{"compound": "the gas-phase dissociative ionization e⁻ + Zr(SiCl3)Cl3 → ZrCl3⁺ + SiCl3 + 2 e⁻", "method": "PBE0-D3(BJ)//ωB97X-D3(BJ)", "remark": "not checked against measurements", "thermodynamic threshold (T = 0 K) [eV]": 10.24}
{"compound": "EtSH adsorbed on amorphous SiO2 with 4.1 F per nm²", "system": "coverage 0.69 per nm², intact", "method": "r2SCAN+rVV10", "remark": "one small patch, and a learned potential made the glass; the surface is metastable, as it has a lower form", "total Bader charge summed over the adsorbate atoms, net of nuclear charge [e]": 0.03, "vacuum level shift ΔE_vac due to adsorption [eV]": 0.03}
{"compound": "4H-SiC", "system": "substitutional silver impurity at the silicon site, on the 2b site with 4 C neighbours at a mean 1.89 Å", "method": "G0W0@r2SCAN + r2SCAN relaxation energies", "remark": "less sure for a partly filled d or f shell; an unsure finite-size correction; the host's gap may be too narrow; not converged with the cell's size; not checked against measurements", "charge-state transition level (3−/2−) referenced to the VBM [eV]": 2.68}
{"compound": "wurtzite ZnO", "system": "zinc vacancy, net spin 1 μB at charge -1 and 0 μB at charge -2", "method": "HSE06", "remark": "the carrier changes its orbital on the way; from an extrapolated curve; such barriers missed their lab check, and real ones can be far lower", "ΔE_b for hole capture, q = -2 (classical, from potential energy curves along the configuration coordinate) [eV]": 0.15}
{"compound": "gas-phase negative ion formation via e⁻ + SnH₂Br → SnH₂ + Br⁻", "method": "ωB97M-V//ωB97X-D3(BJ)", "remark": "not checked against measurements", "thermodynamic threshold (T = 0 K) [eV]": -0.98}
{"compound": "amorphous Si₂N₂O substrate exposing 1.7 NH₂, 3.4 OH and 3.4 NH sites per square nanometer", "system": "reaction N-H* + MoCl5 → N-MoCl4* + HCl at a full inhibitor layer of (dimethylamino)trimethylsilane (bound by SiMe3(NMe2) + H* → SiC3H9* + C2H7N; 2.5 per nm²), less one molecule per cell,, 1.18 nm² cell", "method": "rev-vdW-DF2//r2SCAN+rVV10", "remark": "not checked against measurements; its edge-sharing tetrahedra may be unusually reactive; one patch of a glass that a learned potential made; the slab has a lower form", "ΔE‡ relative to the separated reactants [eV]": 0.40, "activation barrier from the adsorbed state [eV]": 1.01, "E_TS(inhibited) − E_TS(uninhibited), each at its best site [eV]": 0.77, "adsorbed-product state energy with respect to the isolated reactants [eV]": -0.03, "energy of the separated products relative to the separated reactants [eV]": 0.16}
{"compound": "gas-phase dissociative electron attachment e⁻ + InH2Et → InH2 + C2H5⁻", "method": "CCSD(T)//ωB97X-D3(BJ)", "remark": "not checked against measurements", "thermodynamic threshold (T = 0 K) [eV]": 2.75}
{"compound": "Si(001)/SiO₂ interface, model 2", "system": "Si dangling bond (backed by three Si, a centre of the Pb family) near the interface, 1.3 Å into the Si from interface 2", "method": "r²SCAN", "remark": "one site in one model; the same calculation in HSE06 failed its lab check", "Hubbard U of the defect level, U_eff, with q = 0 as the middle charge state [eV]": 0.88}
{"compound": "La₂Ni₃", "space_group": "Cmce", "system": "r2SCAN structure, axes a < c < b", "method": "PBEsol + Boltzmann transport with a constant mean free path", "remark": "not checked against measurements", "three-axis average of the transverse orbital MR at a field-mean free path product of 100 T nm [%]": 2.4, "three-axis average of the transverse orbital MR at a field-mean free path product of 1000 T nm [%]": 62, "three-axis-averaged longitudinal orbital magnetoresistance at Bλ = 100 T·nm [%]": 1.1, "three-axis-averaged longitudinal orbital magnetoresistance at Bλ = 1000 T·nm [%]": 20}
{"compound": "gas-phase formation of SiH₃SiH₂I and SiH₃I from SiH₂I₂ and Si₂H₆ by silylation", "method": "PBE0-D3(BJ)//ωB97X-D3(BJ)", "remark": "not checked against measurements", "ΔH_rxn at 298 K [kJ mol⁻¹]": -2.5}
{"compound": "perovskite SrTiO3 with 2 Al for Ti and 1 O vacancy in 8 formula units", "system": "lowest arrangement found, stress-free, space group Amm2, pseudocubic axes a ≤ b ≤ c", "method": "PBEsol on r2SCAN+rVV10 geometries", "remark": "not checked against measurements; its symmetry isn't settled", "average Born effective charge of Sr along the a axis [e]": 2.48, "average Born dynamical charge of Sr along b [e]": 2.48, "mean Born effective charge Z*_cc of Sr [e]": 2.62, "average Born effective charge of Ti along the a axis [e]": 6.68, "average Born dynamical charge of Ti along b [e]": 6.68, "mean Born effective charge Z*_cc of Ti [e]": 7.19}
{"compound": "reaction Ru(PhEt)(chd)* → Ru(chd)* + PhEt* on Ru(0001) precovered with 7.5 NH per nm²", "system": "1.59 nm² cell, PhEt: ethylbenzene, chd: 1,3-cyclohexadiene", "method": "optB88-vdW//rev-vdW-DF2", "remark": "the same calculation in rev-vdW-DF2 missed its lab check on clean surfaces' barriers; the clean surface's value is doubtful; DFT didn't follow the whole path; it binds differently on the clean surface", "coverage-induced shift of the transition-state energy from its clean-surface value, both relative to the gas phase [eV]": 0.67}
{"compound": "isolated neutral Mo–Sb diatomic system", "system": "lowest electronic state found, head-on collision, by centre-of-mass energy", "method": "scalar-relativistic Hartree-Fock", "remark": "not checked against measurements", "distance of closest approach at 1000 eV [angstrom]": 0.707, "distance of closest approach at 3000 eV [angstrom]": 0.505}
{"compound": "amorphous phase of In-Ga-Zn-O with 2:3:1 cation stoichiometry", "system": "O atom (bonded to 1 In, 1 Ga and 1 Zn at 1.83 to 2.13 Å), defect-free, quenched sample 1", "method": "r²SCAN", "remark": "such values missed their lab check; a learned potential made the glass", "¹⁷O quadrupolar coupling constant C_Q [MHz]": 4.04, "EFG tensor asymmetry": 0.05}
{"compound": "low-density amorphous structure of InGaZnO₄ at 5.53 grams per cubic centimetre", "system": "Ga atom (bonded to 4 O; to 5 O without the defect; 2.35 Å from the defect) at an O vacancy (charge +2; the missing O was bonded to 3 Ga and 1 Zn; nearest metals Ga at 2.1 Å, Zn at 2.3 Å, Ga at 2.4 Å, Ga at 2.4 Å and Ga at 3.1 Å)", "method": "r²SCAN", "remark": "such values missed their lab check; a learned potential made the glass", "⁷¹Ga NMR quadrupolar coupling parameter C_Q [MHz]": -16.9, "EFG tensor asymmetry": 0.88}
{"compound": "pristine (101) face of TiO₂ in the anatase structure", "system": "ordered monolayer of the thiol C12H26S (R-SH → RS* + H*, R = dodecyl, H* on a surface anion), 5.17 molecules per nm², 2 per cell", "method": "optB88-vdW on rev-vdW-DF2 geometries", "remark": "this kind of calculation missed its lab check; such changes were mostly too negative; protons moved, so the layer isn't quite the equation's product", "surface-dipole contribution to the work function change on coating (vacuum-level step, no band bending) [eV]": -1.30}
{"compound": "Ta", "space_group": "Im3̄m", "system": "Re substituting for Ta at the (112) coherent twin boundary, after sliding sideways from the ideal structure", "method": "r²SCAN", "Bader charge on Re at the site closest to the fault plane [e]": -1.51, "d_min(Re–X) at the site nearest the fault plane, X = any neighboring atom [angstrom]": 2.734, "Bader charge of Re far from the fault [e]": -1.56, "distance between Re and its closest neighboring atom, far from the fault [angstrom]": 2.789, "relaxation volume Ω_rel in the bulk-like region distant from the fault [Å3]": -4.2}
{"compound": "monolayer GeSe in the SnS structure", "system": "at -2% biaxial strain, uniform polarization reversal at fixed lattice", "method": "PBEsol", "remark": "not checked against measurements", "ferroelectric switching barrier [meV per 4-atom cell]": 10.88}
{"compound": "bare Re(0001) surface", "system": "reaction MoCl5 → MoCl4* + Cl* (dissociative adsorption), 1.05 nm² cell", "method": "r2SCAN+rVV10", "remark": "not checked against measurements", "adsorption energy prior to reaction, negative for binding [eV]": -5.58, "ΔE_rxn from the separated reactants to the product [eV]": -5.66, "reaction energy ΔE, separated reactants → product, at the most favorable site found [eV]": -6.51}
{"compound": "amorphous InGaO_x (In/Ga = 2/1)", "system": "metal with a share of the trapped electrons at an O vacancy (charge 0)", "method": "r²SCAN", "remark": "such values missed their lab check, which had only other elements; a learned potential made the glass; some sites may ionize in a larger cell; some sites include a lasting rearrangement of the glass", "site-averaged magnitude of C_Q for ¹¹⁵In (10 sites with In in that position) [MHz]": 226, "min abs(C_Q) for ¹¹⁵In over 10 sites where that atom is In [MHz]": 64, "¹¹⁵In nuclear quadrupole coupling constant C_Q (absolute value, maximum over 10 indium sites) [MHz]": 400, "spread (1 s.d.) in the absolute value of the nuclear quadrupole coupling constant C_Q of ¹¹⁵In among 10 sites where the atom is indium [MHz]": 96, "site-averaged magnitude of C_Q for ¹¹⁵In coordinated to 4 O (5 sites) [MHz]": 247, "site-averaged magnitude of C_Q for ¹¹⁵In coordinated to 5 O (4 sites) [MHz]": 183}
{"compound": "the reaction Pt(MeCp)(CH3)3* → Pt(MeCp)(CH2)(CH3)2* + H* on Pt(111)", "method": "RPBE//rev-vdW-DF2", "transition-state energy relative to the gas-phase reactant [eV]": 1.03}
{"compound": "the reaction CH3NH2* → CH3NH* + H* on Si-terminated tetragonal MoSi2(112)", "method": "optB88-vdW//rev-vdW-DF2", "remark": "the same calculation in rev-vdW-DF2 missed its lab check", "transition-state energy relative to the adsorbed reactant [eV]": 0.92, "transition-state energy relative to the gas-phase reactant [eV]": -0.32}
{"compound": "the gas-phase dissociation Al(OAc) → Al + OAc", "method": "ωB97M-V//ωB97X-D3(BJ)", "remark": "not checked against measurements", "D_0 [eV]": 5.51}
{"compound": "Cu₂O(100) surface bearing 5.6 bridging OH groups per nm², representing the native oxide of copper", "system": "reaction [C6H6N]* + Hf(NMe2)4 → NMe2* + [C6H6N]Hf(NMe2)3 (Hf(NMe2)4 = tetrakis(dimethylamido)hafnium) at a full inhibitor layer of aniline (bound by aniline + OH* → C6H6N* + H2O; 4.2 per nm²), less one molecule per cell,, 1.43 nm² cell", "method": "r2SCAN+rVV10", "remark": "an unconfirmed saddle", "transition-state Hf-N distance of the reacting pairs, shorter of the two [angstrom]": 2.10, "reacting Hf-N distance at the transition state (longer of two) [angstrom]": 3.57, "transition-state N-Cu distance of the reacting pairs, shorter of the two [angstrom]": 1.93, "reacting N-Cu distance at the transition state (longer of two) [angstrom]": 2.68}